Calculated properties

Q: What does PBEsol give for the V-Cr compound V$_{3}$Cr (Fm$\bar{3}$m, cubic)?
A: The DOS near E$_{F}$ (about ±0.4 eV) is 1.259 states/eV per atom and the max. Γ phonon freq. (computed cell) is 297.7 cm-1.

Task: estimate the PET-OMAD-S+D3(BJ) (machine-learned potential) result for magnesium germanium nitride (I$\bar{4}$2d, tetragonal).
Answer: K$_{0}$ 158 GPa